Calculated properties

According to r2SCAN+rVV10, Mn<sub>2</sub>FePtNi<sub>4</sub>Pd<sub>4</sub> (P1, #1) (remark: doubtful: it includes the strain energy of another functional's geometry) has a mixing enthalpy with respect to Cm Mn<sub>2</sub>FePtNi<sub>8</sub> and Cm Mn<sub>2</sub>FePtPd<sub>8</sub> of 38.65 meV per atom.
According to hybrid DFT (HSE06), Mn<sub>2</sub>FePtNiPd<sub>7</sub> (Cm, #8) (remark: doubtful: it includes the strain energy of another functional's geometry) has a mixing enthalpy with respect to Cm Mn<sub>2</sub>FePtNi<sub>8</sub> and Cm Mn<sub>2</sub>FePtPd<sub>8</sub> of -21.66 meV per atom.